formula; space group; system; functional; remark; result
α-magnesium chloride; -; sheet, 1 layer; r²SCAN+D3(BJ); -; E_vac − E_CBM 1.53 eV
Li14Mn2O9; P-3, trigonal; -; DFT (PBEsol); -; formation energy per atom -1.75 eV atom⁻¹
ZrAuGa2; P4/mmm, tetragonal; Cd_Ga defect, 1 in 16; r2SCAN meta-GGA; doubtful; substitution energy 0.55 eV
Sr2Ta2O7; C2/m; Cl substituting for O (3-fold site), 1 in 21; SCAN+rVV10; -; net magnetic moment of the simulation cell (spin only) 1.001 μ_B
Pb4CdS3Se2; R3m, rhombohedral; -; EV93; -; hole effective mass (harmonic mean over directions) 0.271 m_e
HgZnSeTe(110); Pmn2_1, orthorhombic; 7.7 Å film; r2SCAN meta-GGA; -; IP 5.59 eV
CdHg4STe4; Imm2; -; Stillinger-Weber (force field); -; wavenumber of the lowest-lying optical phonon at the Brillouin zone centre (negative if imaginary) 34.99 cm^-1
CoAg3Cu2(100); C2/m, monoclinic; 4.1 Å film; HSE12; -; theoretical electronic band gap 0.00 eV